Crystal & Symmetry & Method & V/N [Å^3/atom] \\
\hline
cadmium gallium bismuth telluride (CdGaBiTe) & R3m, rhombohedral & PBEsol & 33 \\